Simulation summary

trigonal TiTaNbC3 (P-3m1, No. 164) (P-3m1 ordering, 33% unlike pairs) was studied in PET-OMat-S (machine-learned potential), where its ΔEf equals -0.71 eV per atom.